Simulation summary

compound, symmetry, method, result, observed
orthorhombic NiSiY, Pnma, r²SCAN, rms Fermi velocity √⟨v_F²⟩ 0.38 ×10⁶ m/s; logarithmic average phonon frequency ω_log 17 meV; Allen–Dynes root-mean-square phonon frequency ω2 20 meV; λ⟨(ħω)²⟩ 190 meV²; median phonon energy weighted by α²F(ω)/ω 16 meV; highest phonon energy ħω_max 42 meV, -
hexagonal Al₉FeMg₃Si₅, P-62m, r²SCAN, rms Fermi velocity √⟨v_F²⟩ 0.51 ×10⁶ m/s; logarithmic average phonon frequency ω_log 21 meV; Allen–Dynes root-mean-square phonon frequency ω2 26 meV; λ⟨(ħω)²⟩ 310 meV²; median phonon energy weighted by α²F(ω)/ω 22 meV; highest phonon energy ħω_max 52 meV, -
1T-NiTe₂, P-3m1, r²SCAN, rms Fermi velocity √⟨v_F²⟩ 0.63 ×10⁶ m/s; logarithmic average phonon frequency ω_log 10 meV; Allen–Dynes root-mean-square phonon frequency ω2 13 meV; λ⟨(ħω)²⟩ 81 meV²; median phonon energy weighted by α²F(ω)/ω 11 meV; highest phonon energy ħω_max 28 meV, -
cubic ordered W₀.₂₅Mo₀.₇₅, Fm-3m, r²SCAN, rms Fermi velocity √⟨v_F²⟩ 0.83 ×10⁶ m/s; logarithmic average phonon frequency ω_log 22 meV; Allen–Dynes root-mean-square phonon frequency ω2 24 meV; λ⟨(ħω)²⟩ 200 meV²; median phonon energy weighted by α²F(ω)/ω 23 meV; highest phonon energy ħω_max 33 meV, -
YZn5, P6/mmm, r²SCAN, rms Fermi velocity √⟨v_F²⟩ 0.80 ×10⁶ m/s; logarithmic average phonon frequency ω_log 12 meV; Allen–Dynes root-mean-square phonon frequency ω2 15 meV; λ⟨(ħω)²⟩ 85 meV²; median phonon energy weighted by α²F(ω)/ω 12 meV; highest phonon energy ħω_max 34 meV, -
Pd5Si2, C2/c, r²SCAN, rms Fermi velocity √⟨v_F²⟩ 0.52 ×10⁶ m/s; logarithmic average phonon frequency ω_log 9.9 meV; Allen–Dynes root-mean-square phonon frequency ω2 17 meV; λ⟨(ħω)²⟩ 120 meV²; median phonon energy weighted by α²F(ω)/ω 8.9 meV; highest phonon energy ħω_max 50 meV, -
A15 W, -, r²SCAN, rms Fermi velocity √⟨v_F²⟩ 0.67 ×10⁶ m/s; density of states at the Fermi level for both spins 0.27 per eV per atom; total e–ph coupling constant 0.23; transport e-ph coupling strength (λtr) 0.22; phonon energy at which the cumulative transport electron-phonon coupling reaches half its total 18 meV; phonon energy at which the cumulative resistivity at 77 K reaches 50% of its total 18 meV, "W (bcc, Im-3m): electron–phonon coupling constant = 0.25"
Zr5Te4, I4/m, r²SCAN, rms Fermi velocity √⟨v_F²⟩ 0.30 ×10⁶ m/s; logarithmic average phonon frequency ω_log 14 meV; Allen–Dynes root-mean-square phonon frequency ω2 16 meV; λ⟨(ħω)²⟩ 120 meV²; median phonon energy weighted by α²F(ω)/ω 15 meV; highest phonon energy ħω_max 26 meV, -
MgZr3N, Pm-3m, r²SCAN, rms Fermi velocity √⟨v_F²⟩ 0.46 ×10⁶ m/s; logarithmic average phonon frequency ω_log 18 meV; Allen–Dynes root-mean-square phonon frequency ω2 26 meV; λ⟨(ħω)²⟩ 250 meV²; median phonon energy weighted by α²F(ω)/ω 18 meV; highest phonon energy ħω_max 64 meV, -
orthorhombic GaN₂Zr₄, Cmcm, r²SCAN, rms Fermi velocity √⟨v_F²⟩ 0.44 ×10⁶ m/s; logarithmic average phonon frequency ω_log 23 meV; Allen–Dynes root-mean-square phonon frequency ω2 31 meV; λ⟨(ħω)²⟩ 330 meV²; median phonon energy weighted by α²F(ω)/ω 21 meV; highest phonon energy ħω_max 63 meV, -
B2 AuMg, -, PBEsol+SOC, rms Fermi velocity √⟨v_F²⟩ 1.31 ×10⁶ m/s; logarithmic average phonon frequency ω_log 7.3 meV; Allen–Dynes root-mean-square phonon frequency ω2 13 meV; λ⟨(ħω)²⟩ 69 meV²; median phonon energy weighted by α²F(ω)/ω 6.5 meV; highest phonon energy ħω_max 34 meV, -
cubic IrMgNd₄, F-43m, r²SCAN, rms Fermi velocity √⟨v_F²⟩ 0.20 ×10⁶ m/s; logarithmic average phonon frequency ω_log 8.1 meV; Allen–Dynes root-mean-square phonon frequency ω2 10 meV; λ⟨(ħω)²⟩ 54 meV²; median phonon energy weighted by α²F(ω)/ω 8.0 meV; highest phonon energy ħω_max 31 meV, -
ErNiGa, Pnma, r²SCAN, rms Fermi velocity √⟨v_F²⟩ 0.41 ×10⁶ m/s; logarithmic average phonon frequency ω_log 10 meV; Allen–Dynes root-mean-square phonon frequency ω2 14 meV; λ⟨(ħω)²⟩ 90 meV²; median phonon energy weighted by α²F(ω)/ω 10 meV; highest phonon energy ħω_max 27 meV, -
NiAs-type IrSn, -, PBEsol+SOC, rms Fermi velocity √⟨v_F²⟩ 0.76 ×10⁶ m/s; logarithmic average phonon frequency ω_log 9.3 meV; Allen–Dynes root-mean-square phonon frequency ω2 12 meV; λ⟨(ħω)²⟩ 56 meV²; median phonon energy weighted by α²F(ω)/ω 9.1 meV; highest phonon energy ħω_max 26 meV, -
hcp Os, -, r²SCAN, rms Fermi velocity √⟨v_F²⟩ 0.83 ×10⁶ m/s; logarithmic average phonon frequency ω_log 20 meV; Allen–Dynes root-mean-square phonon frequency ω2 21 meV; λ⟨(ħω)²⟩ 190 meV²; median phonon energy weighted by α²F(ω)/ω 20 meV; highest phonon energy ħω_max 28 meV, -
TaPt3, Pmmn, PBEsol+SOC, rms Fermi velocity √⟨v_F²⟩ 0.33 ×10⁶ m/s; logarithmic average phonon frequency ω_log 13 meV; Allen–Dynes root-mean-square phonon frequency ω2 15 meV; λ⟨(ħω)²⟩ 81 meV²; median phonon energy weighted by α²F(ω)/ω 14 meV; highest phonon energy ħω_max 23 meV, -